Simulation summary

Ta2Os (I4/mmm); r2SCAN; V/N 16.6 Å^3/atom